Calculated properties

Compound, Space group, Case, Theory, Remark, Eb (positive if bound) [eV]
ruthenium, "P6_3/mmc, no. 194", "Mg_Ru-C_i pair, 96-site supercell, pair separation 2.11 Å, 4 common host neighbors, C coordinated by 5 Ru", r²SCAN, "not checked against measurements; the interaction reaches far, so further shells and periodic images may matter", 0.378
copper, "Fm-3m, no. 225", "Al_Cu–W_Cu defect pair, cell with 108 lattice sites, actual separation 3.55 Å, nominal site separation 3.57 Å, 4 mutual host neighbours", r²SCAN, this method missed its lab check on indium's pairs in Cu and Ag; may not be converged with the k-mesh, 0.042
molybdenum, "Im-3m, no. 229", "Cu_Mo–S_Mo defect pair, supercell of 108 sites, pair 2.36 Å apart on sites 2.73 Å apart, no host atom adjacent to both", PBEsol on rescaled r2SCAN geometries, the same calculation in r2SCAN missed its lab check on indium's pairs in Cu and Ag; may not be converged with the k-mesh, -0.057